When CaRhMnSi2 (I-4m2) is calculated with GGA-PBEsol (remark: without LO-TO splitting), the highest optical phonon frequency at Γ is 365 1/cm.

We ran GGA-PBEsol on Ti4BN3 (R-3m) (remark: without LO-TO splitting) and found that its highest optical phonon frequency at Γ is 725 1/cm.

When Zr2VTiSi4 (Pm) is calculated with MACE-MPA-0 (machine-learned potential) (remark: without LO-TO splitting), the highest optical phonon frequency at Γ is 389 1/cm.

We ran r²SCAN on Ti2PtNiGe2 (R3m) (remark: without LO-TO splitting) and found that its highest optical phonon frequency at Γ is 299 1/cm.